Calculations on a neutral calcium-on-aluminum antisite ($\mathrm{Ca_{Al}}$) in CaZn$_{2}$Al$_{2}$ [I4/mmm] (25-atom cell) with vdW-DF2 yield a DOS near E$_{F}$ (about ±0.4 eV) of 0.376 states/eV per atom.
With DFT-HSE06, we obtain for a neutral yttrium-on-magnesium antisite ($\mathrm{Y_{Mg}}$) (site 2 of 3) in CaMg$_{5}$Y$_{4}$ [P4/mmm] (40-atom cell) a DOS near E$_{F}$ (about ±0.4 eV) of 0.806 states/eV per atom.
With DFT-HSE06, we obtain for Ca$_{3}$Cu$_{8}$Ga$_{3}$ [P$\bar{1}$] a DOS near E$_{F}$ (about ±0.4 eV) of 0.326 states/eV per atom.
With OFR2, we obtain for Ti$_{5}$In$_{6}$ [Immm] a DOS near E$_{F}$ (about ±0.4 eV) of 0.823 states/eV per atom.
Calculations on a neutral calcium-on-tin antisite ($\mathrm{Ca_{Sn}}$) in Ca$_{2}$Pd$_{4}$InSn [P$\bar{3}$m1] (32-atom cell) with DFT-HSE06 yield a DOS near E$_{F}$ (about ±0.4 eV) of 0.378 states/eV per atom.
Calculations on ordered W$_{0.5}$Mo$_{0.5}$Ge$_{0.5}$Si$_{1.5}$ [Cmcm] with r2SCAN+D3(BJ)+SOC yield a DOS near E$_{F}$ (about ±0.4 eV) of 0.112 states/eV per atom.
Calculations on Hf$_{2}$MoGe$_{2}$ [P4/mbm] with DFT-r2SCAN yield a DOS near E$_{F}$ (about ±0.4 eV) of 0.301 states/eV per atom.
With r2SCAN+rVV10, we obtain for arsenic replacing silicon ($\mathrm{As_{Si}}$) (site 4 of 11) in Si$_{11}$C [P3m1] (2.27% As) a DOS near E$_{F}$ (about ±0.4 eV) of 0.104 states/eV per atom.
With DFT-HSE06, we obtain for Y$_{2}$AgNi$_{3}$Ge$_{4}$ [C222] a DOS near E$_{F}$ (about ±0.4 eV) of 0.329 states/eV per atom.
With DFT-PBEsol, we obtain for Cu2BiO4 [I41/a] a DOS near E$_{F}$ (about ±0.4 eV) of 0.460 states/eV per atom, a spin polarization P close to the Fermi level of 7.36 % and a maximum site-projected spin moment of 0.088 μ_B.
Calculations on Ti substituting for V (site 2 of 3) in Ba5V5O14 [P-3m1] (1 in 5) with DFT (LDA) yield a DOS near E$_{F}$ (about ±0.4 eV) of 0.419 states/eV per atom, a spin polarization P close to the Fermi level of 31.64 %, a total spin magnetic moment of the cell of 3.955 μ_B and a maximum site-projected spin moment of 1.345 μ_B.
Calculations on Ru substituting for In in rock-salt InAs [Fm-3m] (1 in 16) with DFT-HSE06 yield a DOS near E$_{F}$ (about ±0.4 eV) of 0.444 states/eV per atom.
Calculations on ScS [P6$_{3}$/mmc] with DFT-r2SCAN yield a DOS near E$_{F}$ (about ±0.4 eV) of 0.416 states/eV per atom.
Calculations on a sheet of ZrVTe$_{4}$ with GAM yield a DOS near E$_{F}$ (about ±0.4 eV) of 0.615 states/eV per atom, a spin polarization P close to the Fermi level of 58.64 % and a maximum site-projected spin moment of 1.882 μ_B.
With optPBE-vdW, we obtain for Ta$_{6}$OsRu [C2/m] a DOS near E$_{F}$ (about ±0.4 eV) of 0.583 states/eV per atom.
With DFT-PBEsol, we obtain for zinc replacing gallium ($\mathrm{Zn_{Ga}}$) in Zr$_{2}$GaSb$_{3}$ [P$\bar{4}$m2] (1 in 4) a DOS near E$_{F}$ (about ±0.4 eV) of 0.427 states/eV per atom.
With vdW-DF-cx, we obtain for vanadium replacing tantalum in TaZn$_{2}$Al$_{5}$ [C2/m] (1 in 4) a DOS near E$_{F}$ (about ±0.4 eV) of 0.395 states/eV per atom.
Calculations on a neutral Ag vacancy in MgAgF4 [P21/c] (24-atom cell) with DFT-r2SCAN (remark: doubtful: the average over energy may be far from the value at the Fermi level itself, and can even change the other way) yield a DOS near E$_{F}$ (about ±0.4 eV) of 0.246 states/eV per atom.
Calculations on Zr$_{6}$RhSb$_{2}$ [P31m] with DFT-PBEsol yield a DOS near E$_{F}$ (about ±0.4 eV) of 0.807 states/eV per atom.
Calculations on copper replacing nickel ($\mathrm{Cu_{Ni}}$) (site 1 of 4) in Co$_{2}$PtNi$_{9}$ [P4/mmm] (11.1% Cu) with rMS-RPBEl yield a DOS near E$_{F}$ (about ±0.4 eV) of 1.091 states/eV per atom, a spin polarization P close to the Fermi level of -65.07 %, a total spin magnetic moment of the cell of 9.333 μ_B and a maximum site-projected spin moment of 1.904 μ_B.
Calculations on the neutral platinum vacancy ($\mathrm{V_{Pt}}$) (site 1 of 4) in CoPt$_{4}$Ni$_{3}$Si$_{8}$ [Pm] (32-atom cell) with HISS yield a DOS near E$_{F}$ (about ±0.4 eV) of 0.175 states/eV per atom.
Calculations on the neutral iridium vacancy ($\mathrm{V_{Ir}}$) (10-fold site) in Y$_{4}$Ir$_{4}$Ga [C2/m] (27-atom cell) with r2SCAN+SOC yield a DOS near E$_{F}$ (about ±0.4 eV) of 0.572 states/eV per atom.
With DFT-r2SCAN, we obtain for nickel replacing palladium ($\mathrm{Ni_{Pd}}$) (site 2 of 5) in Pd$_{12}$AuBi$_{3}$ [P4/mmm] (1 in 24) a DOS near E$_{F}$ (about ±0.4 eV) of 0.488 states/eV per atom.
Calculations on HfTiIr4Zn2 [I-4m2] with DFT-r2SCAN yield a DOS near E$_{F}$ (about ±0.4 eV) of 0.374 states/eV per atom.